Computed values

We ran MACE-MPA-0 (machine-learned potential) on monoclinic NiP2 and found that its lowest optical phonon at the zone centre (negative if imaginary) is 165.1 cm⁻¹. We ran PBEsol on Pb3SnSTe3 (P4/mmm) and found that its lowest optical phonon at the zone centre (negative if imaginary) is -71.73 cm⁻¹. When AuBiAsCl (R3m) is calculated with SevenNet-0+D3(BJ) (machine-learned potential), the lowest optical phonon at the zone centre (negative if imaginary) is -102.9 cm⁻¹. We ran LDA on a 2D sheet of indium telluride (In2Te3) and found that its lowest optical phonon at the zone centre (negative if imaginary) is -43.07 cm⁻¹.